Calculated properties

With a mean-field microkinetic model on optB88-vdW//rev-vdW-DF2 (worse than guessing on published processes), we obtain for thermal ALD of Al3Ta on Al-terminated Al3Ta(110) from TaCp(CO)4, then AlH3(N(CH3)3) (doses: 10 Pa for 2 s then 100 Pa for 10 s, with 5 s purges) (remark: this model missed its lab check; the model has no sink for the precursor's carbon, so any that stays limits growth; saturation is unsure, as dense layers rebuild the surface; the cycles deposit an excess of the co-reactant's metal, with solid Al4C3 favoured; the co-reactant alone keeps depositing its own metal) a net Al growth per cycle (300 °C) of 21000 atoms/nm² and a net Ta growth per cycle (300 °C) of 0.00 atoms/nm².
Calculations on thermal ALD of RhAl on Al/Rh-terminated RhAl(110) from Rh(Me-amd)(CO)2, then Al(CH3)2Cl, then H2 (doses: 10 Pa for 2 s then 100 Pa for 10 s then 100 Pa for 10 s, with 5 s purges, Me-amd: N,N'-dimethylacetamidinate) with a mean-field microkinetic model on r²SCAN+rVV10//rev-vdW-DF2 (worse than guessing on published processes) (remark: this model missed its lab check; growth from the precursor alone may be false; the precursor already loosens a ligand as it lands; the model has no sink for the precursor's carbon, so any that stays limits growth; unlimited, CVD-like growth from an endless supply of gas, with solid C favoured) yield a net Al growth per cycle (400 °C) of 120000 atoms/nm² and a net Rh growth per cycle (400 °C) of 120000 atoms/nm².
Calculations on thermal ALD of CoAl on Al/Co-terminated CoAl(110) from CoCp2, then AlCl3, then H2 (doses: 10 Pa for 2 s then 100 Pa for 10 s then 100 Pa for 10 s, with 5 s purges) with a mean-field microkinetic model on optB88-vdW//rev-vdW-DF2 (worse than guessing on published processes) (remark: this model missed its lab check; the model has no sink for the precursor's carbon, so any that stays limits growth; no growth of CoAl; that may be false, as this functional puts deposition too far uphill) yield a net Al growth per cycle (100 °C) of 0.00 atoms/nm², a net Co growth per cycle (100 °C) of 0.00 atoms/nm², a net Al growth per cycle (200 °C) of 0.00 atoms/nm², a net Co growth per cycle (200 °C) of 0.00 atoms/nm², a net Al growth per cycle (300 °C) of 0.00 atoms/nm² and a net Co growth per cycle (300 °C) of 0.00 atoms/nm².
With a mean-field microkinetic model on RPBE//rev-vdW-DF2 (worse than guessing on published processes), we obtain for thermal ALD of CuAl2 on Al-terminated θ-CuAl2(001) from [Cu(iPr-amd)]2, then Al(CH3)3, then H2 (doses: 10 Pa for 2 s then 100 Pa for 10 s then 100 Pa for 10 s, with 5 s purges, iPr-amd: N,N'-diisopropylacetamidinate) (remark: this model missed its lab check; the precursor already loosens a ligand as it lands; the model has no sink for the precursor's carbon, so any that stays limits growth; saturation is unsure, as dense layers rebuild the surface; the cycles deposit an excess of the co-reactant's metal, with solid AlN favoured; the co-reactant alone keeps depositing its own metal) a net Al growth per cycle (400 °C) of 2.2 atoms/nm² and a net Cu growth per cycle (400 °C) of 0.015 atoms/nm².
Calculations on thermal ALD of RuAl on Al-terminated RuAl(100) from RuO4, then Al(CH3)2Cl, then H2 (doses: 10 Pa for 2 s then 100 Pa for 10 s then 100 Pa for 10 s, with 5 s purges) with a mean-field microkinetic model on r²SCAN+rVV10//rev-vdW-DF2 (worse than guessing on published processes) (remark: this model missed its lab check; saturation is unsure, as dense layers rebuild the surface; no growth of RuAl, with solid Al2O3 favoured; that may be false, as this functional puts deposition too far uphill) yield a net Al growth per cycle (200 °C) of 0.00 atoms/nm² and a net Ru growth per cycle (200 °C) of 0.00 atoms/nm².
With a mean-field microkinetic model on rev-vdW-DF2 (worse than guessing on published processes), we obtain for thermal ALD of TiAl on Al-terminated γ-TiAl(110) from Ti(CH3CH(CH3)O)4, then AlCl3, then H2 (doses: 10 Pa for 2 s then 100 Pa for 10 s then 100 Pa for 10 s, with 5 s purges) (remark: this model missed its lab check; the model has no sink for the precursor's carbon, so any that stays limits growth; saturation is unsure, as dense layers rebuild the surface; no growth of TiAl, with solid TiC favoured; that may be false, as this functional puts deposition too far uphill; not yet steady) a net Al growth per cycle (200 °C) of 0.00 atoms/nm² and a net Ti growth per cycle (200 °C) of 0.00 atoms/nm².
Calculations on thermal ALD, film: Al3Sc, starting surface: Al3Sc(111), mixed Al/Sc termination, pulse sequence: ScBr3, Al(CH3)3 (doses: 10 Pa for 2 s then 100 Pa for 10 s, with 5 s purges) with a mean-field microkinetic model on optB88-vdW//rev-vdW-DF2 (worse than guessing on published processes) (remark: this model missed its lab check; saturation is unsure, as dense layers rebuild the surface; no growth of Al3Sc, with solid C favoured; that may be false, as this functional puts deposition too far uphill; not yet steady) yield a net Al growth per cycle (300 °C) of 0.00 atoms/nm² and a net Sc growth per cycle (300 °C) of 0.00 atoms/nm².
Calculations on the IrCl(CO)3/AlH3(N(CH3)3) thermal ALD process for IrAl on Al/Ir-terminated IrAl(110) (doses: 10 Pa for 2 s then 100 Pa for 10 s, with 5 s purges) with a mean-field microkinetic model on rev-vdW-DF2 (worse than guessing on published processes) (remark: this model missed its lab check; growth from the precursor alone may be false; the model has no sink for the precursor's carbon, so any that stays limits growth; saturation is unsure, as dense layers rebuild the surface; the cycles deposit an excess of the co-reactant's metal, with solid C favoured; the co-reactant alone keeps depositing its own metal) yield a net Al growth per cycle (100 °C) of 1.9 atoms/nm² and a net Ir growth per cycle (100 °C) of 0.00 atoms/nm².
With a mean-field microkinetic model on RPBE//rev-vdW-DF2 (worse than guessing on published processes), we obtain for thermal ALD of NiAl on Al/Ni-terminated NiAl(110) using Ni(PF3)4, AlI3 and H2 in sequence (doses: 10 Pa for 2 s then 100 Pa for 10 s then 100 Pa for 10 s, with 5 s purges) (remark: this model missed its lab check; no growth of NiAl; that may be false, as this functional puts deposition too far uphill) a net Al growth per cycle (400 °C) of 0.00 atoms/nm² and a net Ni growth per cycle (400 °C) of 0.00 atoms/nm².
With a mean-field microkinetic model on rev-vdW-DF2 (worse than guessing on published processes), we obtain for thermal ALD of Al3Ti on Al-terminated Al3Ti(110) from Ti(N(CH3)2)4, then Al(N(CH3)2)3, then H2 (doses: 10 Pa for 2 s then 100 Pa for 10 s then 100 Pa for 10 s, with 5 s purges) (remark: this model missed its lab check; the model has no sink for the precursor's carbon, so any that stays limits growth; saturation is unsure, as dense layers rebuild the surface; no growth of Al3Ti, with solid TiC favoured; that may be false, as this functional puts deposition too far uphill) a net Al growth per cycle (100 °C) of 0.00 atoms/nm² and a net Ti growth per cycle (100 °C) of 0.00 atoms/nm².